First-principles data

formula & system & method & remark & result \\
\hline
a free-standing (100) film of 6 cation layers cut from polar orthorhombic (Pca21) Hf0.5Zr0.5O2 & polar axis c, Hf and Zr in alternate planes, 2×1 cell, bare & r2SCAN+rVV10 & not checked against measurements; the k-mesh can miss a band edge & electron affinity (from the bulk band edge, polarization's positive face) 3.30 eV; electron affinity (from the bulk band edge, polarization's negative face) 4.02 eV \\
isolated slab with 8 metal-atom layers built from bulk ferroelectric Pca21 ZrO$_2$ in the (011) orientation & c-axis polarization, substitution of 2 F for one O on both sides of the slab (3 per side, cell area 38 Å²) & r2SCAN+rVV10 & not checked against measurements; the k-mesh can miss a band edge & electron affinity (from the bulk band edge, polarization's positive face) 3.79 eV; electron affinity (from the bulk band edge, polarization's negative face) 5.52 eV \\
isolated slab with 8 metal-atom layers built from bulk ferroelectric Pca21 HfO$_2$ in the (110) orientation & c-axis polarization, substitution of 2 Cl for one O on both sides of the slab (1 per side, cell area 36 Å²) & r2SCAN+rVV10 & not checked against measurements; the k-mesh can miss a band edge & electron affinity (from the bulk band edge, mean of both faces) 3.88 eV \\